At the r²SCAN+rVV10 level, the etch step (*Si)SiF3 + HCl(g) → *SiH + SiClF3(g) (HCl breaking the last Si-Si back bond; once the site has reacted with 2 HF) on Si(110) with a single hydrogen atom chemisorbed on each first-layer silicon atom (1.25 nm² cell) (remark: not checked against measurements; may include the relief of strain in an etched pit) shows an energy of the separated products relative to the separated reactants of -2.04 eV, a reaction energy from separated reactants to adsorbed products of -2.32 eV and a desorption energy of the gas-phase product of 0.28 eV.
At the GGA-PBEsol level, polar orthorhombic (Pca21) ZrO2 with Sn on 6.25% of the cation sites ((001) film at 0% biaxial strain, one quasi-random Zr30Sn2O64 cell, single domain, axis 1 the long one and 3 along the polarization as counted from fluorite) (remark: not checked against measurements) shows an elastic stiffness C11 of 329 GPa, an elastic stiffness C22 of 367 GPa, an elastic stiffness C33 of 356 GPa, an elastic stiffness C23 of 119 GPa, an elastic stiffness C13 of 93 GPa and an elastic stiffness C12 of 129 GPa.
According to DFT-LDA, the AbbA BccB-to-AbbA CaaC sliding transition of a parallel GaSe-type InS bilayer (sites lettered from the bottom, anions in capitals) (remark: not checked against measurements) has a shear domain wall energy (Frenkel-Kontorova model) of 0.718 eV/nm, a tensile domain-wall energy per unit length in the FK model of 1.213 eV/nm and a tensile domain-wall width w from the Frenkel-Kontorova (FK) model of 5.47 nm.
At the r²SCAN ΔSCF on r²SCAN+rVV10 geometries level, an O atom (bonded to C and Ti) of intact adsorbed Ti(OMe)4 on Rh(111) (clean surface) (coverage 1.01 per nm²) (remark: not checked against measurements) shows a core-level O 1s binding-energy shift (relative to O bonded to C and Ti in gaseous Ti(OMe)4, after adding the adsorbate-free surface's work function) of -1.01 eV, an initial-state part of the O 1s shift (relative to O bonded to C and Ti in gaseous Ti(OMe)4, after adding the adsorbate-free surface's work function) of 1.03 eV and a final-state (screening) part of the O 1s shift (relative to O bonded to C and Ti in gaseous Ti(OMe)4, after adding the adsorbate-free surface's work function) of -2.04 eV.
At the HSE level, Y on the Zr site complexed with an O vacancy defect in zircon (ZrSiO₄) (charge 0, spin 1/2, about Cs symmetry, nucleus: O with 1 Si at 1.63 Å and 2 Zr at 2.13 to 2.32 Å, 3.31 Å from the atom with the most spin, mean of 2 alike) (remark: this charge is never the stable one; the sign means little, as η is near 1) shows a nuclear quadrupole coupling constant of ¹⁷O of -2.94 MHz and a η_EFG of 0.92.
At the rev-vdW-DF2 level, the band of the torsion of CH3 bonded to C (one mode per cell) at the reacting site after the step O-H* + SiMe3(NEt2) → O-SiMe2(NEt2)* + CH4 on amorphous SiO₂ with 4.1 OH/nm² (1.5 nm² cell) (remark: such values missed their lab check in r2SCAN+rVV10; one small patch, and a learned potential made the glass; the product may have lower forms; less sure, as it couples to atoms that were held) shows a harmonic frequency of 277 cm^-1.
According to harmonic transition-state theory on optB88-vdW//rev-vdW-DF2, Ru(CH₃CH(CH₂)CH₃)Cl(CO)₃* + H* → RuCl(CO)₃* + CH₃CH(CH₃)CH₃* on the Al/Ru-terminated RuAl(110) surface (remark: the same calculation in rev-vdW-DF2 missed its lab check on barriers; a ligand is bound by another atom than usual; a much lower path may exist) has a 200 °C forward rate constant per site at unit coverages, log10(k/s⁻¹) of -2.3, a 300 °C forward rate constant per site at unit coverages, log10(k/s⁻¹) of 0.6 and a 400 °C forward rate constant per site at unit coverages, log10(k/s⁻¹) of 2.6.
At the HSE level, Ti on Hf's site next to interstitial H in HfSiO4 (I41/amd) (in its lowest form at each charge) (remark: not checked against measurements) shows a change in defect formation energy at -1.5% volumetric strain under hydrostatic deformation, charge state +1, Fermi level at the VBM of -96 meV, a change in defect formation energy at +1.5% volumetric strain under hydrostatic deformation, charge state +1, Fermi level at the VBM of 86 meV, a change in defect formation energy at -2% biaxial strain in the (001) plane for charge state +1, with the Fermi level at the VBM of -224 meV, a change in defect formation energy at +2% biaxial strain in the (001) plane for charge state +1, with the Fermi level at the VBM of 138 meV, a formation energy at -1% strain under [100] uniaxial stress relative to the unstrained crystal, charge state +1, energetically most favourable orientation, Fermi level at the valence band maximum of -91 meV and a formation energy at +1% strain under [100] uniaxial stress relative to the unstrained crystal, charge state +1, energetically most favourable orientation, Fermi level at the valence band maximum of -8 meV.
At the RPBE//r²SCAN+rVV10 level, the reaction ZnEt2 → ZnEt* + Et* (dissociative adsorption) on monolayer MoS2, with one top S in 16 missing (1.40 nm² cell) (remark: r2SCAN+rVV10 missed its lab check on barriers) shows an E_a from the adsorbed state of 1.77 eV, an E_TS relative to separated reactants of 2.14 eV and an overall barrier height, largest energy difference between any state and a later, higher one of 2.17 eV.
At the r²SCAN level, an SnS-type monolayer of PbS (in a form with no polar shift, on the polar form's lattice) (remark: not checked against measurements; it has no polar well) shows a relative energy (polar phase set to zero) of 0.00 meV per 4-atom cell.
According to transition-state theory on RPBE with r²SCAN+rVV10's prefactor, a single Ni adatom at an A step (with a square microfacet) of Ag(111) (remark: the same calculation in r2SCAN+rVV10 missed its lab check on barriers; functionals disagree on its spin; the prefactor is assumed, and may be tenfold off) has a push-out rate per path for descending the step at 25 °C of 9.2e+09 s⁻¹, a push-out rate per path for descending the step at 100 °C of 2.7e+10 s⁻¹ and a push-out rate per path for descending the step at 250 °C of 9.4e+10 s⁻¹.
At the rev-vdW-DF2 on r²SCAN+rVV10 geometries level, the reaction Si-C + HBr → Si-Br + H-C of one molecule with one Si-C bond in hydrogen-free silicon oxycarbide glass with 9 atomic percent carbon (simulated as Si₄₂C₁₀O₆₄) (at one 1.97 Å bond picked for a low product, with the attacked Si bonded to 3 O and 1 C, and the leaving C to 4 Si at angles of 100°, 110° and 111° to the bond) (remark: barely checked against measurements; the glass is a bond-switching model; other bonds change too; probably about 0.2 eV too low, to judge by coupled cluster on molecules; the highest of 2 saddles; a higher saddle may lie on the way) shows an energy of the transition state with respect to the separated reactants (free molecule and glass) of 1.34 eV and an activation energy relative to the molecule's lowest-energy state next to the bond of 1.78 eV.
At the optB88-vdW//rev-vdW-DF2 level, surface-bound HCHO on aluminum-terminated Ni₂Al₃(10-11) (remark: the same calculation in rev-vdW-DF2 missed its lab check on binding energies) shows a Gibbs free energy change on adsorption (harmonic) at 200 °C and 10 Pa of -1.37 eV, a Gibbs free energy change on adsorption (harmonic) at 300 °C and 10 Pa of -1.10 eV and a Gibbs free energy change on adsorption (harmonic) at 400 °C and 10 Pa of -0.84 eV.
According to r²SCAN on r²SCAN+rVV10 geometries, reacted B2H6 (rearranged) on fluorinated wurtzite ZnO(10-10) with 11.9 F per nm² (coverage 0.75 per nm²) (remark: the surface is metastable, as it has a lower form; other products may be lower) has a vacuum level (VL) shift due to the adsorbate, referenced to the adsorbate-free surface of 0.01 eV.
According to LAK on r²SCAN geometries, an O atom (bonded to 4 Zn; 3.21 Å from the defect) at an O vacancy (charge +2; the missing O was bonded to 1 Ga and 2 Zn; nearest metals Zn at 2.4 Å, Ga at 2.4 Å, Zn at 3.0 Å, Zn at 3.2 Å and Zn at 3.5 Å) in a-Ga-Zn-O (cation ratio Ga:Zn = 1:2) (remark: such values missed their lab check; a learned potential made the glass) has a C_Q(¹⁷O) of 2.56 MHz.
According to r²SCAN, Sc on the Ge site in rutile GeO₂ (charge -1, atom: O with 2 Ge at 1.84 Å and 1 Sc at 2.03 Å, 2.0 Å from the defect) has an O Bader charge q (ground state) of -1.32 e and an O Bader charge variation ΔQ with respect to the perfect lattice of -0.03 e.
At the r²SCAN+rVV10 level, Hf₀.₅Zr₀.₅O₂:(Sc,W) in the polar Pca2₁ phase, on 12.5% and 6.25% of cation sites respectively (stress-free, one quasi-random Hf13Zr13Sc4W2O64 cell) shows a mean net Bader charge of Sc of 2.14 e, a mean net Bader charge of Hf of 2.73 e, a mean net Bader charge of Zr of 2.69 e, a mean net Bader charge of W of 3.13 e and a mean net Bader charge of O of -1.33 e.
According to PBEsol on r²SCAN geometries, one impact of a neutral 25 eV Ar atom on amorphous HfO₂ with 6.7 OH per nm² (incident along the normal, on a line that passes 1.81 Å from H 0.8 Å below the top and 1.95 Å from O 1.2 Å below the top, slab at 0 K, at the moment of the greatest force on the projectile) (remark: not checked against measurements; one trajectory, not a mean; a learned potential made the glass) has a system potential energy measured from that of the unperturbed target and the free projectile of 12.51 eV.
At the DD-PBE0 on HSE06 geometries level, S on C's site next to vanadium (V, which isn't a vacancy) on Si's site in 4H-SiC (P63mc) (4H polytype, charge +1, spin 1, on the quasi-cubic site of C and the quasi-cubic site of Si, about C3v symmetry, nucleus: V with 4 C at 1.98 to 2.48 Å and 1 S at 2.31 Å, part of the defect and with the most spin) (remark: not checked against measurements) shows a vanadium-51 quadrupolar coupling C_Q of -2.26 MHz.
According to ωB97M-V/SMD//B3LYP-D4, intermediate 1 in the scission of the Si-O bond of SiO₂ (cluster model Si(OSiH₃)F₂-OSiH₃) by H₃PO₄ in an aqueous medium (2 further explicit waters, etchant at 1 mol/L, associative path; at this point: adduct) has a Wiberg bond index of the Si–O bond to the leaving group of 0.68, an IAO partial charge of the central Si of 1.97 e and a net atomic charge of the leaving O from IAO population analysis of -1.00 e.
At the r²SCAN level, an In atom (bonded to 5 O and 1 H; to 5 O without the defect; 2.00 Å from the defect) at an O vacancy holding two H (charge 0; as two H on metals; the missing O was bonded to 1 In, 1 Ga and 1 Zn; nearest metals Ga at 1.7 Å, Zn at 2.1 Å, In at 2.2 Å, Zn at 3.4 Å and Ga at 3.5 Å) in amorphous mixed oxide of indium, gallium and zinc in the atomic proportions 2:1:2 (remark: such values missed their lab check, which had only other elements; a learned potential made the glass) shows a C_Q (e²qQ/h) of ¹¹⁵In of 161 MHz and a quadrupolar asymmetry of 0.42.
According to r²SCAN, vacancy-mediated Ga diffusion in Os (P6₃/mmc) (on Os's site, paired with a vacancy of Os) has a QTAIM charge of Ga in the ground-state configuration of 0.61 e, a local magnetic moment on Ga in the most stable configuration of 0 μB, a relaxation volume in the lowest-energy state of -3.5 Å^3 and a shortest Ga-Os distance in the lowest-energy state of 2.65 angstrom.
According to HISS, Ta on Hf's site next to interstitial H in HfZrO4 (Pc) (net spin 0 μB at charge -2 and 1 μB at charge -3) (remark: such values missed their lab check) has a vertical photoionisation energy for electron release from charge state -3 of 1.54 eV.
According to r²SCAN with HSE06 band edges, W on Zr's site in monoclinic ZrO2 (P21/c) (in the growth that favours it most, with chemical potentials relative to the elements of 0 eV for W and -4.94 eV for Zr) (remark: not checked against measurements) has a formation energy in the -3 charge state with the Fermi level at the valence band maximum of 15.83 eV.